* (-121) twin plane in monoclinic ZrO2: r2SCAN (remark: not checked against measurements; a lower structure may exist) work of separation relative to the crystal's relaxed free surfaces 2.00 J/m^2
* SiO2 on (001) silicon (model 2), Si atom (bonded to 2 O at 1.65 to 1.67 Å and 2 Si at 2.33 to 2.45 Å; 4.3 Å from the defect's centre; 0.4 Å into the amorphous SiO2 from the interface) at interstitial H (charge -1; 3.1 Å into the Si from the interface) in a stack: HSE06 ΔSCF (remark: atoms' shifts narrowly missed their lab check; one small model of the interface; the frozen core made Si's shifts 12% too large in test molecules; includes this model's interface dipole) Si 2p binding energy minus its mean over interior atoms of the silicon without the defect 1.52 eV
* bixbyite In2O3 [Ia-3], Ga–C complex (GaIn–CO), charge state +2, at the In site coordinated by 6 O at 2.13–2.23 Å: r2SCAN O Bader charge (mean of 3 atoms, 2.2 Å from defect centre) -1.29 e, O Bader charge (one atom, 2.3 Å from the defect center) -1.30 e, O Bader charge (one atom, 2.9 Å from the defect center) -1.29 e, In Bader charge (one atom, 3.0 Å from the defect center) 1.58 e, In Bader charge (one atom, 3.1 Å from the defect center) 1.75 e, In Bader charge (one atom, 3.3 Å from the defect center) 1.64 e
* gas-phase dissociative electron attachment e⁻ + LaEtCl2 → LaCl2⁻ + C2H5: PBE0-D3(BJ)//ωB97X-D3(BJ) (remark: not checked against measurements) thermodynamic threshold (T = 0 K) 1.52 eV